LDA run on TiRu2Al [No. 123], (1 1 0) slab, film 6.4 angstroms in thickness finished: density of states within about 0.2 eV of the Fermi level = 0.890 states/eV per atom
GAM run on Ba2Sr8Mg [No. 12], (1 0 0) slab, film 8.3 angstroms in thickness finished: work function = 2.44 eV
HSE run on K3NiO2 [No. 136], neutral V_K defect (12-fold site), supercell of 24 atoms (remark: doubtful) finished: calculated widest gap near the Fermi level = 1.289 eV
optB88-vdW run on CaY2Al9 [No. 166], neutral Y_Ca defect, supercell of 48 atoms finished: density of states within about 0.4 eV of the Fermi level = 0.474 states/eV per atom
HISS run on Sc4RhPd2In [No. 166], Zn_Pd defect, 1 out of 8 finished: density of states within about 0.4 eV of the Fermi level = 0.423 states/eV per atom
GGA-PBEsol run on SrLaNiO4 [No. 107], (1 0 0) slab, film 5.7 angstroms in thickness finished: net moment = 0.13 μB/atom
HSE run on LaCrAs2 [No. 166], (11-20) slab, film 8.0 angstroms in thickness finished: work function = 3.70 eV
HSE06+D3(BJ) run on UNI [No. 129], sheet, 1-layer (remark: doubtful) finished: electron affinity = 3.79 eV
HSEsol run on MoRh2Zn [No. 123], (1 1 0) slab, film 5.9 angstroms in thickness finished: density of states within about 0.2 eV of the Fermi level = 0.423 states/eV per atom
r²SCAN run on RbMnAs [No. 129], neutral As_Mn defect, supercell of 24 atoms finished: density of states within about 0.4 eV of the Fermi level = 0.287 states/eV per atom, spin polarisation near the Fermi level = -6.71 %, net spin moment of the cell = 5.676 μB, largest spin moment on one atom = 3.889 μB
MS1 run on AgGa4Al3 [P-1], neutral Al vacancy (12-fold site), 32-atom cell, from the pure elements (remark: doubtful: it includes the strain energy of another functional's geometry) finished: defect formation energy = 0.40 eV
r²SCAN run on MnFe2Pt [I4/mmm] (remark: not the ground state) finished: net moment = 2.40 μB/atom
HSE run on MgHfTi2O7 [No. 5], Se_O defect (site 1 of 4), 1 out of 21 finished: calculated widest gap near the Fermi level = 3.899 eV, calculated gap between filled and empty levels = 3.899 eV
SevenNet-l3i5 (machine-learned potential) run on InAl5N4P2 [Cm], neutral Al vacancy (site 1 of 5), 36-atom cell, from the pure elements finished: defect formation energy = 0.88 eV
HSE run on AuSnBi2 [No. 59], (1 0 0) slab, film 3.9 angstroms in thickness (remark: doubtful) finished: density of states within about 0.2 eV of the Fermi level = 0.398 states/eV per atom
r²SCAN run on ZrCoC [No. 189], neutral V_Co defect, supercell of 27 atoms finished: mean outward shift of the defect site's first shell of neighbours = -0.003 Å, largest shift of a host atom = 0.239 Å
GGA-PBEsol run on Cd3Hg2Se4Te [P1], Al substituting for Hg (next to 2 Se and 2 Te), 1 in 6 finished: calculated gap between filled and empty levels = 0.000 eV
LDA run on Cd5ZnSe3Te3 [No. 156], neutral Se_Te defect (site 1 of 3), relative to the pure elements, supercell of 36 atoms (remark: doubtful: it includes the strain energy of another functional's geometry) finished: defect formation energy = -0.24 eV
r²SCAN run on CrAu2 [No. 139], neutral V_Au defect, in the gold-rich limit, using a cell of 24 atoms finished: defect formation energy = 1.20 eV
WC run on BaPd5Ga2 [Immm] finished: density of states within about 0.2 eV of the Fermi level = 0.300 states/eV per atom
r²SCAN run on IrIn2BiO8 [No. 65], (0 1 0) slab, film 6.9 angstroms in thickness (remark: not the ground state) finished: surface energy = 0.57 J/m2
r²SCAN run on TiCu3Te3Se [No. 160] finished: lattice constant a = 8.295 Å, lattice constant c = 10.12 Å
r²SCAN run on TlGeSbBr6 [P312], neutral O interstitial, 27-atom cell, from the pure elements finished: defect formation energy = 2.71 eV
r²SCAN run on Pd2Ni12Ge7 [P-6] finished: lattice constant a = 10.02 Å, lattice constant c = 2.959 Å
LDA run on Ga2Al2PAs3 [Fmm2], Te substituting for As (site 1 of 2), 1 in 12 finished: calculated widest gap near the Fermi level = 1.038 eV, calculated gap between filled and empty levels = 0.000 eV
TM run on Ca4AuZn [P4/mmm], neutral Ar interstitial, 24-atom cell, from the pure elements (remark: doubtful: it includes the strain energy of another functional's geometry) finished: defect formation energy = 2.41 eV
GGA-PBEsol run on Ta4C2SiGe [No. 187], neutral V_C defect, supercell of 32 atoms finished: density of states within about 0.4 eV of the Fermi level = 0.402 states/eV per atom
MACE-MPA-0 (machine-learned potential) run on Hf2TiO6 [No. 136] finished: bulk modulus = 206 GPa
GGA-PBEsol run on orthorhombic Cr2B, (0 1 0) slab, film 3.6 angstroms in thickness finished: surface energy = 3.79 J/m2
HSE12+SOC run on KNaHg2Br6 [R-3], (11-20) surface, 14.2 Å film (remark: doubtful: it includes the strain energy of another functional's geometry) finished: surface energy = 0.00 J/m2
GGA-PBEsol run on Sc2Hf2N3 [No. 2], neutral C_i defect, supercell of 28 atoms finished: density of states within about 0.4 eV of the Fermi level = 0.278 states/eV per atom
r2SCAN+D3(BJ) run on TiPt3Se8 [No. 164] finished: lattice constant a = 3.687 Å, lattice constant c = 21.89 Å